Computed values

transition-state theory on r2SCAN+rVV10 run on α-cristobalite SiO2(101) with 4.9 NH2 per nm², etch step (*O)3Si(NH2) + HF(g) + HF(g) → (*O)2SiF(NH2) + *OH + HF(g) (HF breaking the Si-O back bond, with a second HF as the proton's relay), 1.63 nm² cell (remark: this method missed its lab check on barriers; a higher saddle may lie on the way; the products lie above the transition state; the surface is metastable, as it has a lower form) finished: log10 of the elementary-step rate constant in s⁻¹ from the adsorbed state at T = 25 °C = -12.7, log10 of the elementary-step rate constant in s⁻¹ from the adsorbed state at T = 250 °C = -2.1, log10 of the elementary-step rate constant in s⁻¹ from the adsorbed state at T = 600 °C = 3.6
transition-state theory on HSE06-D3(BJ)//r2SCAN+rVV10 with a CCSD(T) cluster correction run on 2×1-reconstructed Si₀.₅Ge₀.₅(100) surface, one Cl per dimer atom, etch step (*Ge)(*Si)GeCl2 + Cl(g) → (*Si)GeCl3 + *Ge• (Cl• breaking the Ge-Ge back bond; once the site has reacted with 1 Cl2), at a site where one Ge atom starts bonded to Cl at 2.18, Cl at 2.27, Si at 2.44, Ge at 2.53 Å, 1.22 nm² cell (remark: this method missed its lab check on barriers; includes the strain of a crowded layer; one random arrangement of the alloy; semilocal DFT tends to lower or remove radicals' barriers; the saddle may be that of another motion) finished: log10 k_ads→TS (s⁻¹) at 25 °C, adsorbed state as reactant = 11.0